Calculated properties

compound & symmetry & functional & a-axis lattice constant [Å] & lattice constant c [Å] \\
\hline
titanium tin sulfide TiSn$_{3}$S$_{8}$ & R-3m, #166 & r2SCAN & 7.371 & 17.49 \\